DFT results

Cu2Mg4GdLi [Immm, orthorhombic] | DFT-r2SCAN | volume: 20.0 Å³ per atom
ZrSe2S [Pnma, orthorhombic] | a learned potential, harmonic, on a structure that the potential relaxed and DFT didn't | lowest optical phonon at Γ (negative if imaginary) by a learned potential: 18 cm⁻¹ | highest phonon at Γ without the LO shift by a learned potential: 367 cm⁻¹ | lowest phonon among the waves that double the cell (negative if imaginary) by a learned potential: 12 cm⁻¹ | most imaginary phonon (negative, or 0 if there is none) by a learned potential: 0 cm⁻¹ | top of the phonon spectrum by a learned potential: 367 cm⁻¹ | mean phonon frequency by a learned potential: 187 cm⁻¹
Be2NH [R-3m] | DFT-HSE06 | calculated band gap: 4.67 eV
Mg3B2N4 [Ccce, orthorhombic] | DFT-HSE06 | calculated band gap: 3.86 eV
PdBr4 [P2/c, monoclinic], gap: HSE06, wavelength: 589, thickness: 500 | an independent-particle absorption spectrum (r2SCAN, shifted to HSE06's gap) | calculated height of the onset of absorption above the band gap: 0.29 eV | spread of the onset of absorption between polarisations: 0.11 eV | absorption coefficient at 589 nm: 66.69 per μm | limiting solar efficiency of a film 500 nm thick: 24.2 % | refractive index at 589 nm: 3.96 | birefringence at 589 nm: 1.601
TcO5S [Pna21, orthorhombic] | DFT-r2SCAN | magnetic moment: 0.00 μB per atom
LaAuO [R-3m] | DFT-PBE | magnetic moment: 0.00 μB per atom
InFeSrO4 [R3m, rhombohedral] | r2SCAN+U | magnetic moment: 0.00 μB per atom
PaN [Fm-3m, cubic] | DFT-r2SCAN | shear modulus: 101 GPa | Young's modulus: 265 GPa
CsBiF6 [F-43m] | DFT-r2SCAN | shear modulus: 1 GPa | Young's modulus: 2 GPa
NaBa2CuO4 [I4/mmm], compare: mixture | DFT (LDA) | volume in LDA: 15.07 Å³ per atom | formation energy in LDA: -2.097 eV per atom
WIBr2 [Amm2] | HSE06+D3 | largest atomic moment: 1.46 μB | magnetisation: 0.00 T | lead of parallel spins over the best other order: -98 meV per magnetic atom
Ir2RhCoFe2 [P-3m1, trigonal] | DFT-r2SCAN | density: 13.59 g/cm³ | energy above competing phases: 66 meV/atom | cohesive energy: 5.72 eV/atom | states at Fermi level: 0.58 per eV per atom
NbBiK2O6 [Amm2, orthorhombic] | DFT-HSE06 | calculated least direct gap: 1.41 eV
InV4GeC2 [P-6m2, hexagonal] | DFT-r2SCAN | magnetic moment: 0.00 μB per atom
Au4Gd3Ge4 [Immm, orthorhombic] | DFT-r2SCAN | magnetic moment: 0.66 μB per atom
AlZnPt2 [P4/mmm, tetragonal] | DFT-r2SCAN | volume: 14.2 Å³ per atom
ZrSiC2 [P3m1, trigonal] | DFT-r2SCAN | density: 4.93 g/cm³ | energy above competing phases: 327 meV/atom | cohesive energy: 6.72 eV/atom
U2YbON2 [I4/mmm, tetragonal] | DFT-r2SCAN | largest atomic moment: 1.57 μB | magnetisation: 0.00 T | size of the spin polarisation at Fermi level: 0.0 % | lead of parallel spins over the best other order: -6 meV per magnetic atom
HfNa2F6 [P-62m, hexagonal] | DFT-r2SCAN | bulk modulus: 72 GPa
Rb5S2Cl [Pnma, orthorhombic] | HSE06 under pressure (with r2SCAN+rVV10's cells and pressures) | least direct HSE06 gap's slope with the logarithm of the volume: -2.83 eV
FeCaSbI7 [P-1, triclinic] | r2SCAN+rVV10 | volume: 38.7 Å³ per atom
V2Al2K2O9 [P-3m1, trigonal] | r2SCAN+U | magnetic moment: 0.00 μB per atom
V3NiS6 [C2/m, monoclinic] | DFT-r2SCAN | largest atomic moment: 1.66 μB | magnetisation: 0.00 T | size of the spin polarisation at Fermi level: 0.0 %